Relaxed structures from a DFT study of Si3H8 adsorbed on Si-terminated TaSi2(10-12) precovered with 6.5 I per nm²

They can include metastable forms and reference structures, such as a clean host or a free molecule. Learned potentials proposed many of the starting structures, and made any amorphous part.

A slab (H8I10Si63Ta27), relaxed in rev-vdW-DF2 with the first 45 atoms held:
108
Lattice="14.3049 0 0 -4.6427 10.6756 0 0 0 27.5" pbc="T T F"
Si 10.787 1.638 6
Si 6.519 2.264 6.038
Si -0.298 5.197 6
Si 9.74 5.822 6.038
Si 2.923 8.755 6
Si -1.344 9.381 6.038
Si 13.721 0.529 6.488
Si 2.636 4.087 6.488
Si 5.857 7.646 6.488
Ta 8.317 0.564 6.88
Si 4.068 1.101 6.86
Ta 11.538 4.123 6.88
Si 7.289 4.66 6.86
Ta 0.454 7.681 6.88
Si 10.509 8.218 6.86
Ta 0.257 3.004 7.31
Ta 3.478 6.563 7.31
Ta 6.698 10.121 7.31
Ta 1.67 0.107 7.74
Ta 4.891 3.665 7.74
Ta 8.112 7.224 7.74
Si 9.069 3.049 7.759
Si -2.015 6.607 7.759
Si 1.205 10.166 7.759
Si 12.182 1.921 8.132
Si 1.098 5.48 8.132
Si 4.319 9.038 8.132
Si 6.761 2.045 8.581
Si 2.493 2.671 8.62
Si 9.981 5.604 8.581
Si 5.714 6.229 8.62
Si -1.103 9.162 8.581
Si 8.935 9.788 8.62
Si 9.695 0.936 9.069
Si -1.389 4.494 9.069
Si 1.831 8.053 9.069
Si 0.042 1.508 9.442
Si 3.263 5.067 9.442
Si 6.483 8.625 9.442
Ta 4.291 0.971 9.461
Ta 7.512 4.53 9.461
Ta 10.733 8.088 9.461
Ta 10.536 3.411 9.891
Ta -0.548 6.97 9.891
Ta 2.672 10.528 9.891
Si 5.045 3.469 10.307
Si 8.291 7.047 10.322
Ta 4.078 7.656 10.295
Si -2.844 10.586 10.336
Ta 11.956 0.532 10.368
Ta 0.87 4.095 10.351
Si 8.159 2.317 10.683
Si 11.356 5.87 10.677
Si 0.36 9.389 10.688
Si 1.711 6.71 11.143
Si 4.902 10.227 11.147
Si 5.903 6.027 11.177
Si 9.245 9.565 11.155
Si 2.627 2.488 11.328
Si 12.819 3.061 11.306
Si 5.715 1.423 11.667
Si 8.879 4.941 11.684
Si -2.151 8.505 11.652
Ta 3.538 5.009 11.956
Ta 6.722 8.602 12.02
Ta 0.269 1.271 12.086
Si 10.26 1.947 12.074
Si -0.862 5.491 12.053
Si 2.555 9.071 12.191
Ta 3.447 0.241 12.262
Ta 6.541 3.84 12.361
Ta 9.746 7.298 12.514
Ta 7.928 0.928 12.865
Ta 11.097 4.474 12.9
Si 4.419 7.484 12.877
Ta 0.194 7.982 12.922
Si 12.086 0.395 13.026
Si 1.213 4.929 12.977
Si 7.35 6.371 13.079
Si 4.226 2.764 13.242
Si 8.843 3.278 13.584
Si -2.123 6.995 13.568
Si 0.991 10.464 13.587
Si 9.046 9.436 13.708
Si 5.009 9.827 13.709
Si 2.38 6.754 13.966
Si 12.034 2.483 14.22
H 9.425 7.291 14.387
I -2.757 10.556 14.427
I 0.458 2.977 14.586
H 11.419 4.591 14.727
Si 10.259 5.936 14.946
I 6.36 5.176 15.059
I 8.141 1.786 15.642
H 9.141 5.299 15.729
I 0.574 9.03 15.735
I 4.208 2.405 15.798
I 4.919 9.036 16.123
I 8.641 9.471 16.242
I 2.706 5.916 16.319
H -2.455 8.367 16.513
I 11.695 2.356 16.743
H -0.369 5.003 16.688
Si -2.912 6.972 16.783
Si -1.111 5.784 17.715
H 10.32 7.036 17.828
H -0.179 6.782 18.326
H -1.594 4.868 18.79
